Mo3Al (space group Pm-3n), 0.2 at.% excess Al; PBEsol + dilute-defect thermodynamics (remark: the same calculation in r2SCAN missed its lab check on diffusion in compounds; a lower path may exist); effective Ea of diffusion by the divacancy mechanism at 300 °C, sum of formation and migration energies 8.68 eV
ZrAl (space group Cmcm), 0.2 at% Al above stoichiometry; PBEsol + dilute-defect thermodynamics (remark: the same calculation in r2SCAN missed its lab check on diffusion in compounds; a lower path may exist); effective Ea of diffusion by the divacancy mechanism at 300 °C, a direction, sum of formation and migration energies 5.30 eV
Al₅Mo (space group R-3c), 0.2 at% Mo above stoichiometry; PBEsol + dilute-defect thermodynamics (remark: the same calculation in r2SCAN missed its lab check on diffusion in compounds; a lower path may exist); effective activation energy for divacancy-mediated diffusion in the basal plane at 300 °C (formation + migration) 7.10 eV; effective activation energy of diffusion perpendicular to the c axis at 300 °C, Mo interstitial mechanism, formation and migration included 5.09 eV
Pd₂Si (space group P-62m), 0.2 at% Si above stoichiometry; r²SCAN + dilute-defect thermodynamics (remark: this method missed its lab check on diffusion in compounds; a lower path may exist; may depend on the cell's size; the crystal distorts easily, so it may depend on the cell); effective activation energy for divacancy-mediated diffusion in the basal plane at 300 °C (formation + migration) 3.34 eV
RuAl (space group Pm-3m), 0.2 at% Al above stoichiometry; PBEsol + dilute-defect thermodynamics (remark: the same calculation in r2SCAN missed its lab check on diffusion in compounds; a lower path may exist; uses lower magnetic states in which it wasn't relaxed); effective Ea of diffusion by the divacancy mechanism at 300 °C, sum of formation and migration energies 6.14 eV; effective activation energy for diffusion via the Al interstitial at 300 °C (formation + migration) 5.25 eV
NiAl (space group Pm-3m), 0.2 at.% excess Al; RPBE + dilute-defect thermodynamics (remark: the same calculation in r2SCAN missed its lab check on diffusion in compounds; a lower path may exist); effective Ea of diffusion by the divacancy mechanism at 300 °C, sum of formation and migration energies 2.94 eV; effective activation energy for diffusion via the Al interstitial at 300 °C (formation + migration) 4.71 eV
TiSi₂ (space group Fddd), Si excess of 0.2 at.%, cell axes labeled in order of increasing length; RPBE + dilute-defect thermodynamics (remark: the same calculation in r2SCAN missed its lab check on diffusion in compounds; a lower path may exist); Q_eff for c-axis diffusion via divacancies at 300 °C, E_f + Em 4.68 eV
Ti₅Si₃ (space group P6₃/mcm), 0.2 at% Si above stoichiometry; r²SCAN + dilute-defect thermodynamics (remark: this method missed its lab check on diffusion in compounds; uses lower magnetic states in which it wasn't relaxed); effective activation energy for divacancy-mediated diffusion in the basal plane at 300 °C (formation + migration) 7.00 eV
CoSi (space group P213), 0.2 at.% excess Co; RPBE + dilute-defect thermodynamics (remark: the same calculation in r2SCAN missed its lab check on diffusion in compounds; a lower path may exist); effective Ea of diffusion by the divacancy mechanism at 300 °C, sum of formation and migration energies 3.71 eV
Ni5Al3 (space group Cmmm), 0.2 at.% excess Al, with the a axis shorter than b; r²SCAN + dilute-defect thermodynamics (remark: this method missed its lab check on diffusion in compounds; a lower path may exist); Q_eff for c-axis diffusion via divacancies at 300 °C, E_f + Em 3.86 eV; effective activation energy of Al interstitial diffusion along the c axis at 300 °C (formation + migration) 5.32 eV
Al₃V (space group I4/mmm), V-rich by 0.2 at.%, D0_22 phase; r²SCAN + dilute-defect thermodynamics (remark: this method missed its lab check on diffusion in compounds; a lower path may exist; uses lower magnetic states in which it wasn't relaxed); effective activation energy for divacancy-mediated diffusion in the basal plane at 300 °C (formation + migration) 5.68 eV; basal-plane apparent activation energy for diffusion by the V interstitial mechanism at 300 °C, formation plus migration 5.43 eV
Al₃Ta (space group I4/mmm), Al-rich by 0.2 at.%, D0_22 phase; RPBE + dilute-defect thermodynamics (remark: the same calculation in r2SCAN missed its lab check on diffusion in compounds; a lower path may exist); Q_eff for c-axis diffusion via divacancies at 300 °C, E_f + Em 4.97 eV